- Y15Al4N12 (No. 176): r2SCAN magnetic moment per atom 0.0 μB per atom
- CdZnTe2 (I-42d): r2SCAN+rVV10 K0 47 GPa
- BaSrPdTiO6 (No. 216): r2SCAN ΔHf -2.5 eV atom⁻¹
- PbY8In7O24 (No. 2): r2SCANh calculated band gap Eg 2.1 eV
- La12CoNi9Ir2Al12 (No. 6): r2SCAN+rVV10 mass density 6.87 g/cm³, ΔE vs. competing phases 37 meV atom⁻¹, atomisation energy per atom 4.98 eV atom⁻¹, N(EF) 0.31 per eV per atom
- NiSbO4 (No. 65): r2SCAN K0 200 GPa
- NaLaMgWO6 (No. 4): r2SCAN+U magnetic moment per atom 0.0 μB per atom
- BaSr2La9Cu6N12 (No. 38): r2SCAN mass density 6.58 g/cm³, ΔE vs. competing phases 35 meV atom⁻¹, atomisation energy per atom 5.10 eV atom⁻¹, N(EF) 0.21 per eV per atom
- GeNb2Te4 (P-1), (001) surface: r2SCAN+rVV10 γ_surf 0.2 J m⁻²
- RbNaSnGeO5 (No. 14): r2SCANh magnetic moment per atom 0.0 μB per atom
- Cs3RbH2 (No. 166): r2SCAN+rVV10 mean atomic volume 50 Å³/atom
- Pd4GaAl4 (R-3m): r2SCAN K0 149 GPa
- LiCuMg2Te3 (Cmcm): r2SCAN magnetic moment per atom 0.0 μB per atom
- CoNi2OsRh2Pt3 (No. 107): r2SCAN mean atomic volume 13 Å³/atom
- La3Ni2Cu9 (No. 71): r2SCAN ΔHf -0.1 eV atom⁻¹
- La6SnTe7 (P-1): r2SCAN+rVV10 K0 35 GPa
- ThTc (Cmcm): r2SCAN mass density 11.86 g/cm³, ΔE vs. competing phases 129 meV atom⁻¹, atomisation energy per atom 6.13 eV atom⁻¹, N(EF) 1.35 per eV per atom
- ScHfO3F (No. 14): r2SCAN mass density 7.01 g/cm³, ΔE vs. competing phases 2 meV atom⁻¹, atomisation energy per atom 7.24 eV atom⁻¹
- Nb2Ru3Ge2 (No. 160), He_{i}: r2SCAN He binding energy (one added atom) -1.40 eV, relaxation volume Ω_rel of an interstitial helium atom 2.6 Å3, net cell magnetic moment change ΔM for one added He atom 0.00 Bohr magnetons
- LiNiSi2O6 clinopyroxene (No. 14): r2SCAN+U K0 92 GPa
- Hf4AlC3 (No. 194), Cu as a dilute alloying solute: r2SCAN dilute heat of solution of Cu 1.14 eV, dissolution energy of copper at saturation 1.56 eV, change in supercell volume due to one Cu atom -1.5 Å3, ΔH_sol(saturation) − ΔH_sol(elemental reference) 0.42 eV
- Ta4Bi2P3 (No. 194): r2SCAN+D4 exfoliation energy (E_exf) 23.7 meV/Å^2, exfoliation energy without dispersion correction 6 meV/Å^2
- Rh4HgZnTe2 (P4mm): r2SCAN K0 38 GPa
- Os2GaAl3 (No. 5): r2SCAN K0 206 GPa